Computed values

At the GGA-PBEsol level, Nb$_{3}$W$_{4}$Mo (space group P4/mmm, tetragonal) (-2% [110] uniaxial strain) shows an optical reflectivity at a wavelength of 589 nm of 59.01 %, a real part of the complex refractive index at 589 nm of 3.509, a 589 nm extinction coefficient of 3.730, a real part of the complex refractive index at 193 nm of 0.994 and a 193 nm extinction coefficient of 3.205.
At the rev-vdW-DF2 level, SnZrS3Te (space group P3m1) shows a mean atomic volume of 25.2 A^3/atom.